First-principles data

[r2SCAN] amorphous InGaZnO4, O atom (bonded to 1 In, 1 Ga and 1 Zn; 2.69 Å from the defect) at interstitial H (charge +1; as a hydroxyl; nearest metals Ga at 2.6 Å, In at 2.6 Å, Zn at 2.6 Å, Zn at 2.9 Å and Ga at 3.2 Å) (remark: such values missed their lab check; a learned potential made the glass; includes a lasting rearrangement of the glass; the sign means little, as η is near 1): ¹⁷O quadrupolar coupling constant C_Q = 4.52 MHz, electric-field-gradient (EFG) asymmetry η = 0.92